Computed values

crystal & space group & system & theory & remark & result \\
\hline
ThNiSn & Pnma & - & Boltzmann equation in r²SCAN & without scattering by electrons; metallic, and in good metals electrons carry most of the heat; the lattice part leaves out scattering by electrons, so may be too high & ratio of the best direction's lattice thermal conductivity to the worst's at 300 K by the Boltzmann equation in r2SCAN 1.49; lattice thermal conductivity in its worst direction at 300 K by the Boltzmann equation in r2SCAN 1.20 W/(m K); mean lattice thermal conductivity in r2SCAN at 300 K 1.45 W/(m K) \\
CoZnInGa & P42nm & - & DFT-r2SCAN & - & shear modulus 51 GPa; Young's modulus 130 GPa \\
Ni4O3(O2) & R-3m & - & r²SCAN+U & - & density 6.28 g/cm³ \\
RuB & P-6m2 & spin-orbit: if heavy & isotropic Eliashberg theory in r²SCAN & - & superconducting temperature by isotropic Eliashberg theory in r2SCAN, with any correction for spin-orbit coupling 0.0 K \\
Nb$_{3}$TeIBr$_{3}$Cl$_{3}$ & P3m1 & - & DFT-r2SCAN & - & electronic permittivity by r2SCAN 6.13 \\
VO(SO4) & C2 & temperature: 300 & Boltzmann equation in r²SCAN+U & without scattering by spins & mean lattice thermal conductivity at 300 K by the Boltzmann equation in r2SCAN+U 6.65 W/(m K); lattice thermal conductivity in r2SCAN+U at 300 K in the worst direction 2.71 W/(m K); ratio of the lattice thermal conductivity in r2SCAN+U at 300 K in the best direction to that in the worst 3.4 \\
K$_{2}$PdP$_{2}$ & Cmcm & carriers: holes, per-atom: 0.1 & DFT-r2SCAN & - & superconducting temperature with 0.1 holes per atom in r2SCAN 6.1 K; superconducting temperature by anisotropic theory with 0.1 holes per atom in r2SCAN 6.3 K; electron-phonon coupling λ with 0.1 holes per atom in r2SCAN 0.90; logarithmic mean energy of the phonons that couple with 0.1 holes per atom in r2SCAN 9.0 meV \\
Ag$_{2}$MgGeTe$_{4}$ & I-42m & temperature: 900, bands: hse06, doping: 19 & Boltzmann transport at a constant relaxation time (r²SCAN's bands fitted to HSE06's, with spin-orbit coupling) & - & Seebeck coefficient with 10¹⁹ holes per cm³ at 900 K from the bands alone 416 μV/K; conductivity mass with 10¹⁹ holes per cm³ at 900 K 0.68 mₑ; complexity factor with 10¹⁹ holes per cm³ at 900 K 1.6; peak power factor with holes at 900 K for 10 fs 40.6 μW/(cm K²); peak power factor with holes at 900 K for 10 fs along the best axis 50.1 μW/(cm K²); ratio of the best axis's peak power factor with holes at 900 K to the worst axis's at that doping 2.2 \\
Al$_{2}$SiO$_{5}$ & Pnma & temperature: 600 & Boltzmann equation in PET-MAD, on a structure that the potential relaxed and DFT didn't & - & share of the lattice thermal conductivity that is tunnelling between modes at 600 K by the Boltzmann equation in a learned potential 14.72 %; share of the heat-carrying phonons' scattering that is by four-phonon collisions at 600 K by the Boltzmann equation in a learned potential 11.0 %; free path beyond which half of the heat is carried at 600 K by the Boltzmann equation in a learned potential 12.9 nm; lattice thermal conductivity along a at 600 K by the Boltzmann equation in a learned potential 6.49 W/(m K); lattice thermal conductivity along b at 600 K by the Boltzmann equation in a learned potential 6.42 W/(m K); lattice thermal conductivity along c at 600 K by the Boltzmann equation in a learned potential 11.38 W/(m K) \\
Ti4N3 & R-3m & - & DFT-r2SCAN & - & density 5.16 g/cm³; energy above competing phases 21 meV/atom; states at Fermi level 0.50 per eV per atom \\
ScHfB$_{4}$ & Pmma & - & phonons alone in PBEsol, at 300 K & - & mean free path of electrons at 300 K 17.8 nm \\
IrAl$_{4}$ & C2/m & - & r²SCAN, from the Fermi surface & - & mean plasma frequency 4.44 eV \\